With PBE0-D3(BJ) on r2SCAN+rVV10 geometries, we obtain for the reaction Si-N + CH3OH → Si-OCH3 + H-N of one molecule with one Si-N bond in amorphous SiOCN with 11 at.% H (Si40O40N18C10H14 model) (attack at Si bearing 2 O and 2 N, one 1.72 Å bond chosen as representative, leaving N attached to 3 Si with its other bonds 122° and 127° from it) (remark: the same calculation in r2SCAN+rVV10 missed its lab check on reaction energies; the glass is a bond-switching model; other bonds change too; the attacked bond doesn't fully break) a reaction energy ΔE referenced to the isolated molecule and the bare glass, negative if favorable of 1.01 eV.
Calculations on the reaction Ge2H5* + H* → GeH2* + GeH4(g) (elimination from an adsorbed fragment; the group's GeH3 leaves with the other site's H, and its Ge atom bonds to that site) at two bonded surface atoms (Ge-Ge2H5 and Ge-H) on otherwise H-passivated Si(110) surface (cell area 1.25 nm²) with HSE06-D3(BJ)//r2SCAN+rVV10 with a ωB97M-V cluster correction (remark: not checked against measurements) yield a reaction energy to the separated products of 1.90 eV, a reaction energy to the bound products, pre-desorption of 1.68 eV and a gaseous product desorption energy of 0.22 eV.
Calculations on the reaction Rh(CH2CHCHCH2)(Cp)* → Rh(Cp)* + CH2CHCHCH2* on Rh(100) with r2SCAN+rVV10//rev-vdW-DF2 (remark: this method puts whole depositions too far uphill; an adsorbate's ring lies on the surface, and has nearly left its metal) yield a reaction energy E_rxn, non-interacting separate adsorbates of -0.36 eV.
With r2SCAN+rVV10//rev-vdW-DF2, we obtain for the reaction IrO(CH2CHCH2)* → Ir(CH2CHCH2)* + O* on Ir(100) (remark: this method puts whole depositions too far uphill) a reaction energy E_rxn, non-interacting separate adsorbates of -0.14 eV.
Calculations on bond cleavage in Mo(NH3)(PF3)5* yielding Mo(NH2)(PF3)5* and H* on the Mo/N-terminated (001) facet of β-phase Mo2N with rev-vdW-DF2 (remark: this method puts whole depositions too far uphill) yield a reaction energy E_rxn, non-interacting separate adsorbates of -0.92 eV.
Calculations on the reaction Al-O + HCl → Al-Cl + H-O of one molecule with one Al-O bond in amorphous Zr2Al2O7 (at one 1.83 Å bond picked for a low product, with the attacked Al bonded to 5 O, and the leaving O to 2 Al and 1 Zr at angles of 111° and 127° to the bond) with r2SCAN+rVV10 (remark: this method missed its lab check on reaction energies; a learned potential made the glass; other bonds change too; the search is unsure in glasses with a metal; the molecule splits at another bond first; the attacked bond doesn't fully break) yield a reaction energy ΔE referenced to the isolated molecule and the bare glass, negative if favorable of -0.12 eV.
With rev-vdW-DF2, we obtain for SiH3OCH(CH3)2(ads) → CH3CH(CH3)O(ads) + SiH3(ads) on mixed-terminated (Si/Ti) Ti5Si3(0001) (remark: not checked against measurements; the program warned about an electronic state) a reaction energy E_rxn, non-interacting separate adsorbates of -1.28 eV.
With HSE06-D3(BJ)//r2SCAN+rVV10 with a ωB97M-V cluster correction, we obtain for the etch step (*N)SiF3 + HF(g) → *NH + SiF4(g) (HF breaking the last Si-N back bond; once the site has reacted with 2 HF; the site also has a dative bond to *NH2) on amorphous Si3N4 with 4.3 NH2 and 4.3 NH per nm² (at the Si that starts bonded to F at 1.61, F at 1.61, F at 1.63, N at 1.73 and N at 2.15 Å, whose 1.73 Å bond breaks, 1.16 nm² cell) (remark: not checked against measurements; its edge-sharing tetrahedra may be unusually reactive; one patch of a glass that a learned potential made; one site of one small amorphous model; the surface is metastable, as it has a lower form) an E(separated products) − E(separated reactants) of -0.40 eV, a reaction energy from separated reactants to adsorbed products of -1.10 eV and a desorption energy of the gas-phase product of 0.70 eV.
Calculations on the fragmentation of the cyclic adsorbate C(CH2CH3)(SiH3)CHCHCHCH into ethyl-Cp and SiH3 adspecies on the cobalt/silicon-terminated (110) facet of CoSi2 with rev-vdW-DF2 (remark: not checked against measurements) yield a reaction energy E_rxn, non-interacting separate adsorbates of -0.65 eV.
With rev-vdW-DF2, we obtain for the decomposition AlH(CH3)2I* → AlH(CH3)I* + CH3* on θ-CuAl2(101) with Al/Cu termination (remark: this method puts whole depositions too far uphill; a bond is so stretched that an adsorbate may be little more than its pieces) a reaction energy E_rxn, non-interacting separate adsorbates of 0.01 eV.
With rev-vdW-DF2, we obtain for the reaction Ru(CH3)Cl3* + H* → RuCl3* + CH4* on Al/Ru-terminated RuAl(110) (remark: this method puts whole depositions too far uphill) a reaction energy E_rxn, non-interacting separate adsorbates of 0.62 eV.
Calculations on the reaction SiOCH3* → CH3O* + Si* on Si-terminated ZrSi2(021) (axes c < a < b) with rev-vdW-DF2 (remark: not checked against measurements) yield a reaction energy E_rxn, non-interacting separate adsorbates of -0.40 eV.
With rev-vdW-DF2, we obtain for the reaction Al(CH3CH(CH2)CH3)(dmap)* → Al(CH3CH(CH2)CH3)* + dmap* on Al/Cu-terminated η2-CuAl(001) (axes b < c < a) (dmap: 1-dimethylamino-2-propoxide) (remark: this method puts whole depositions too far uphill) a reaction energy E_rxn, non-interacting separate adsorbates of 0.43 eV.
With rev-vdW-DF2, we obtain for the reaction CH3OH* → CH3O* + H* on Si-terminated HfSi(210) (axes b < c < a) (remark: not checked against measurements) a reaction energy E_rxn, non-interacting separate adsorbates of -0.62 eV.
Calculations on the etch step *Al + *OH + HI(g) → *Al-I + H2O(g) (HI turning OH into H2O) on AlN(0001) surface with three quarters of its outermost Al atoms capped by OH and the remainder by H2O (cell area 1.00 nm²) with r2SCAN+rVV10 (remark: not checked against measurements; other bonds change too; the polar slab has an unscreened field; the surface is metastable, as it has a lower form) yield an E(separated products) − E(separated reactants) of -0.06 eV.
With r2SCAN+rVV10, we obtain for the reaction B-N + HBr → B-Br + H-N of one molecule with one B-N bond in sp²-bonded amorphous phase of BN (breaking one 1.44 Å bond, chosen for its low saddle-point energy, between an attacked B with 3 N ligands and a leaving N linking 3 B at 106° and 112° to the bond) (remark: this method missed its lab check on reaction energies; the glass is a bond-switching model; the molecule falls apart with no barrier; the attacked bond doesn't fully break) a reaction energy ΔE referenced to the isolated molecule and the bare glass, negative if favorable of -1.22 eV.
Calculations on the reaction Zr(CH3O)(MeCp)2* → Zr(CH3O)(MeCp)* + (MeCp)* on Al-terminated D023-ZrAl3(110) with RPBE//rev-vdW-DF2 (remark: this method puts whole depositions too far uphill) yield a reaction energy E_rxn, non-interacting separate adsorbates of -0.29 eV.
With rev-vdW-DF2, we obtain for the reaction Si3H8* → SiH3SiH2SiH2* + H* on Si-terminated IrSi(011) (axes b < a < c) precovered with 4.4 PF3 per nm² (supercell area of 1.57 nm²) (remark: not checked against measurements) a reaction energy E_rxn, non-interacting separate adsorbates of -0.74 eV.
With rev-vdW-DF2, we obtain for CH3CH2OH* dissociation to CH3CH2O* + H* on CH2CHCH2/Mo(110) with 2.7 CH2CHCH2 species/nm² (supercell area of 1.12 nm²) (remark: not checked against measurements) a reaction energy E_rxn, non-interacting separate adsorbates of -1.60 eV.
Calculations on the ligand transfer F* + AlCl(CH3)2 → Cl* + AlF(CH3)2, which hands Cl to a top Zr atom (originally bonded to 5 F and 3 O; already with 1 Cl in place of as many F) on fluorinated m-ZrO2(-111) with 18.0 F/nm² (1.33 nm² supercell) with r2SCAN+rVV10 (remark: not checked against measurements; the ligand ends on another atom; the starting surface has a lower form; the surface is metastable, as it has a lower form) yield an E_rxn, isolated reactants to isolated products of 0.10 eV and an E_des of the gaseous product of 1.05 eV.
With r2SCAN+rVV10//rev-vdW-DF2, we obtain for the reaction Ti(N(CH3)2)3(Cp)* → Ti(N(CH3)2)2(Cp)* + N(CH3)2* on Si-terminated TiSi(210) (axes b < c < a) (remark: this method puts whole depositions too far uphill) a reaction energy E_rxn, non-interacting separate adsorbates of -1.49 eV.
With HSE06-D3(BJ)//r2SCAN+rVV10, we obtain for the reaction O-BMe2* + O3 → O-BMe(OOOMe)* (oxidant's insertion; following O-H* + BMe3 → O-BMe2* + CH4; the grafted B is bonded to one O of the surface) on hydroxylated α-cristobalite SiO2(101) with 4.9 single silanols per nm² (1.63 nm² supercell) (remark: not checked against measurements; other bonds change too) a reaction energy with the separated reactants as the zero of energy, to the product of -3.22 eV.
Calculations on the reaction O-H* + O-Zn(OH)* → (O)2Zn* + H2O (condensation; following O-H* + ZnMe2 → O-ZnMe* + CH4 and then O-ZnMe* + H2O → O-Zn(OH)* + CH4; the grafted Zn is bonded to one O and one OH of the surface) on hydroxylated wurtzite ZnO(0001), with 5.6 bridging OH per nm² (1.08 nm² cell) with rev-vdW-DF2//r2SCAN+rVV10 (remark: not checked against measurements; the polar slab has an unscreened field) yield a ΔE_rxn (separated products, best site found) of 1.68 eV.
With optB88-vdW//rev-vdW-DF2, we obtain for the reaction BHN(C(CH3)(NCH3))(CH3)* → Me-amd* + BH* on Ru(10-11) (Me-amd: N,N'-dimethylacetamidinate) (remark: not checked against measurements) a reaction energy E_rxn, non-interacting separate adsorbates of -0.11 eV.
Calculations on the reaction WF6 → WF5* + F* (dissociative adsorption) on bare Ti(0001) (1.19 nm² cell) with RPBE//r2SCAN+rVV10 (remark: not checked against measurements; its electronic state is in doubt; other bonds change too; r2SCAN+rVV10's magnetism here may be an artefact) yield a reaction energy with the separated reactants as the zero of energy, to the product of -6.68 eV.
With rev-vdW-DF2 on r2SCAN+rVV10 geometries, we obtain for the reaction Ge-S + H2S → Ge-SH + H-S of one molecule with one Ge-S bond in non-crystalline GeS2 (for one representative 2.26 Å Ge–S bond, attacked Ge coordinated by 4 S, leaving S by 2 Ge, Ge–S–Ge angle 82°) (remark: the same calculation in r2SCAN+rVV10 missed its lab check on reaction energies; a learned potential made the glass) a reaction energy ΔE referenced to the isolated molecule and the bare glass, negative if favorable of 0.15 eV.
Calculations on the reaction Co(tmeda)* + O* → Co(CH3N(CH3)CH2CHN(CH3)CH3)* + OH* on Co(0001) (tmeda: tetramethylethylenediamine) with rev-vdW-DF2 (remark: this method puts whole depositions too far uphill) yield a reaction energy E_rxn, non-interacting separate adsorbates of 0.69 eV.
Calculations on the reaction Al(EtCp)Cl* → Al(EtCp)* + Cl* on Al-terminated NiAl(100) with optB88-vdW//rev-vdW-DF2 (remark: this method puts whole depositions too far uphill; an adsorbate's ring lies on the surface, and has nearly left its metal) yield a reaction energy E_rxn, non-interacting separate adsorbates of -0.09 eV.
Calculations on the elementary step CH4* → CH3* + H* on NiSi(111) (Ni/Si termination) precovered with 5.2 CH3 nm⁻² (supercell area of 1.16 nm²) with optB88-vdW//rev-vdW-DF2 (remark: not checked against measurements) yield a reaction energy E_rxn, non-interacting separate adsorbates of 1.02 eV.
With HSE06-D3(BJ)//r2SCAN+rVV10, we obtain for the etch step Cl(g) → Cl (on its neighbour Si), with none of the surface's bonds parted (the first reaction of Cl• near the C-Si back bond of (*Si)2(*SiCl)CCl; C in place of the reacting Si atom) on silicon (100)-(2×1) with a single chlorine on each dimer atom (1.18 nm² supercell) (remark: not checked against measurements; a structure isn't fully relaxed; its electronic state is in doubt; without the halogen atom's spin-orbit coupling) a reaction energy with the separated reactants as the zero of energy of -1.38 eV.
Calculations on the reaction Sc(MeCp)2* → Sc(cyclo[C(CH2)CHCHCHCH])(MeCp)* + H* on Sc/Si-terminated ScSi(010) (axes c < a < b) with RPBE//rev-vdW-DF2 (remark: this method puts whole depositions too far uphill) yield a reaction energy E_rxn, non-interacting separate adsorbates of 0.23 eV.
Calculations on the reaction Rh(Cp)* → Rh(cyclo[CCHCHCHCH])* + H* on Si-terminated MnP-type RhSi(011) (axes b < a < c) precovered with 15.2 Si per nm² (supercell area of 1.58 nm²) with optB88-vdW//rev-vdW-DF2 (remark: this method puts whole depositions too far uphill; the surface itself rearranges; an adsorbed state may be short-lived) yield a reaction energy E_rxn, non-interacting separate adsorbates of -0.58 eV.